DFT results

Task: estimate the r²SCAN+rVV10 result for OsS2Br12 (C2/m, #12) (remark: doubtful).
Answer: effective mass of electrons 1.82 mₑ

Q: What does HSE06+D3(BJ) give for C2H3N (P21/c)?
A: The effective mass of electrons is 2.01 mₑ.

Task: estimate the r²SCAN+rVV10 result for C6H10Cl4N4Pd (P-1, #2) (remark: doubtful).
Answer: effective mass of electrons 2.34 mₑ

Q: What does rev-vdW-DF2 give for ordered W0.5Mo0.5S0.5Se1.5 (Pm, #6) (+1.6% uniaxial strain along [010], other dimensions held) (remark: doubtful)?
A: The effective mass of electrons is 0.71 mₑ.

Q: What does AK13 give for Ga4CdP4Se (R3m, #160) (on the lattice of CdGa4As4Se)?
A: The effective mass of electrons is 0.15 mₑ.

Task: estimate the rMGGAC result for ordered LiMg0.5Cd0.5As (P-4m2, #115).
Answer: effective mass of electrons 0.31 mₑ

Q: What does WC give for scheelite-type CaMoO4 (I41/a) (+4.5% shear strain between [110] and [001])?
A: The effective mass of electrons is 2.82 mₑ.

Task: estimate the PBEsol result for ordered Mg0.5Cd0.5O (Pmmn, #59).
Answer: effective mass of electrons 0.21 mₑ